First-principles data

tetragonal SrNi2Sn2O7 [I4/mmm] was studied in r2SCAN+U (remark: without LO-TO splitting), where its maximum zone-center phonon frequency (no LO-TO splitting) equals 808 cm⁻¹.
monoclinic Cu2ZrTe3 [C2/m] was studied in HSE06+SOC, where its 300 K undoped thermopower along the axis of third-highest σ equals 10 μV K⁻¹, its 600 K undoped thermopower along the axis of third-highest σ equals 36 μV K⁻¹ and its 900 K undoped thermopower along the axis of third-highest σ equals 74 μV K⁻¹.
Within DFT (r2SCAN), Y3Rh2AgIn3 [P-62m] is found to have a root-mean-square Fermi velocity of 0.50 ×10⁶ m/s, an electron–phonon coupling-weighted log-average phonon energy ħω_log of 11 meV, a root-mean-square phonon energy ħω_2 weighted by electron–phonon coupling of 13 meV, a λ⟨(ħω)²⟩ of 74 meV², a λ-weighted median phonon energy of 12 meV and a maximum phonon energy of 23 meV.
Within DFT (r2SCAN), Y5S7 [C2/m] is found to have a SC transition temperature (mu star = 0.10) of 0.00 K and a SC transition temperature (mu star = 0.16) of 0.00 K.
monoclinic LiScP2O7 (lithium scandium diphosphate) [P21] (T/K = 600) was studied in DFT (r2SCAN), where its wavenumber below which modes carry 50% of the heat in a polycrystal with 100 nm grains equals 64 cm⁻¹ and its wavenumber below which modes carry 90% of the heat in a polycrystal with 100 nm grains equals 307 cm⁻¹.
Within DFT (r2SCAN), BaB12H12 [P31c] is found to have an rms atomic displacement of barium per Cartesian direction at 298 K of 0.126 Å, an rms atomic displacement of boron per Cartesian direction at 298 K of 0.133 Å and an rms atomic displacement of hydrogen per Cartesian direction at 298 K of 0.189 Å.
Within DFT (r2SCAN), monoclinic BaAuScS3 [P21/m] (remark: has imaginary modes) is found to have a lowest phonon frequency ω_min (imaginary shown as negative) of -28 cm⁻¹.
monoclinic Ba3SrMg4F16 [Cm] was studied in DFT (r2SCAN), where its heat of formation equals -4.01 eV/atom.
Within DFT (r2SCAN), CuMoO4-III [P-1] is found to have a mean phonon frequency ⟨ω⟩ for Cu atoms of 198 cm⁻¹, a mean phonon frequency ⟨ω⟩ for Mo atoms of 273 cm⁻¹ and a mean phonon frequency ⟨ω⟩ for O atoms of 457 cm⁻¹.
rhombohedral CuF3 (copper trifluoride) [R-3c] (T/K = 300) was studied in DFT (r2SCAN), where its cutoff frequency for 50% of the phonon heat transport equals 90 cm⁻¹ and its cutoff frequency for 90% of the phonon heat transport equals 236 cm⁻¹.
cubic barium metastannate was studied in DFT (r2SCAN), where its mean on-site force constant Φ_ii of Ba equals 113 N/m, its mean on-site force constant Φ_ii of Sn equals 406 N/m and its mean on-site force constant Φ_ii of O equals 167 N/m.
Within r2SCAN+SOC, holes in Bi2(SO4)3 [C2/c] is found to have a Seebeck coefficient (1e+18 cm⁻³ doping, 600 K) of 790 μV K⁻¹, a Seebeck coefficient (1e+19 cm⁻³ doping, 600 K) of 592 μV K⁻¹, a Seebeck coefficient (1e+20 cm⁻³ doping, 600 K) of 393 μV K⁻¹ and a Seebeck coefficient (1e+21 cm⁻³ doping, 600 K) of 190 μV K⁻¹.